DFT results

HSE06 predicts that the (001) surface of NiAu (space group P4/nmm) (6.9 Å film) (remark: doubtful: it includes the strain energy of another functional's geometry) has a specific surface energy of 0.84 J m-2.
HSE12s gives the (110) surface of ZrNiCuAl (space group F-43m) (6.5 Å film) (remark: doubtful: it includes the strain energy of another functional's geometry) a specific surface energy of 1.90 J m-2.
LDA predicts that a (100)-oriented surface of TlSe-type InGaTe2 (12.4 Å film) (remark: doubtful: it includes the strain energy of another functional's geometry) has a specific surface energy of 0.26 J m-2.
MEAM (force field) gives the (100) surface of Pt4Cu3 (space group I4/mmm) (4.1 Å film) a specific surface energy of 1.86 J m-2.
HSE06 predicts that a (11-20)-oriented surface of trigonal Ge3SeTe2 (space group P3m1, #156) (10.2 Å film) (remark: doubtful: it includes the strain energy of another functional's geometry) has a specific surface energy of 0.30 J m-2.
r2SCAN+SOC gives a (110)-oriented surface of tetragonal TiTa2Ru4Al (space group P4/mmm, #123) (4.4 Å film) (remark: doubtful: it includes the strain energy of another functional's geometry) a specific surface energy of 2.45 J m-2.
HSE06 gives the (100) surface of RuAl2 (space group Fddd) (5.9 Å film) (remark: doubtful: it includes the strain energy of another functional's geometry) a specific surface energy of 2.60 J m-2.
BEEF-vdW predicts that a (10-10)-oriented surface of hexagonal HfAu2Al (space group P6_3/mmc, #194) (11.4 Å film) (remark: doubtful: it includes the strain energy of another functional's geometry) has a specific surface energy of 1.63 J m-2.
r2SCAN+SOC gives the (100) surface of Pd7GaAs2 (space group I4/mmm) (7.9 Å film) (remark: doubtful: it includes the strain energy of another functional's geometry) a specific surface energy of 1.08 J m-2.
HSE06 predicts that a (010)-oriented surface of monoclinic Au4Sn2Bi3 (space group C2/m, #12) (8.4 Å film) (remark: doubtful: it includes the strain energy of another functional's geometry) has a specific surface energy of 0.41 J m-2.
HSE06 gives a (110)-oriented surface of tetragonal AgCu7 (space group P4/mmm, #123) (3.7 Å film) (remark: doubtful: it includes the strain energy of another functional's geometry) a specific surface energy of 1.28 J m-2.
HSE06 predicts that a (10-10)-oriented surface of trigonal YPd2ZnGa2 (space group P-3m1, #164) (11.0 Å film) (remark: doubtful: it includes the strain energy of another functional's geometry) has a specific surface energy of 1.51 J m-2.
PBEsol+SOC predicts that a (010)-oriented surface of orthorhombic MoCr (space group Cmmm, #65) (6.4 Å film) (remark: doubtful) has a specific surface energy of 3.11 J m-2.
r2SCAN+D3(BJ) gives a (010)-oriented surface of orthorhombic V3Cu (space group Cmmm, #65) (7.8 Å film) a specific surface energy of 3.01 J m-2.
HSE06 gives the (110) surface of SrCaAg2 (space group P4/mmm) (8.0 Å film) (remark: doubtful: it includes the strain energy of another functional's geometry) a specific surface energy of 0.54 J m-2.
HSE06 predicts that a (001)-oriented surface of tetragonal ZrNi4P2 (space group P4_2/mnm, #136) (8.9 Å film) (remark: doubtful: it includes the strain energy of another functional's geometry) has a specific surface energy of 2.09 J m-2.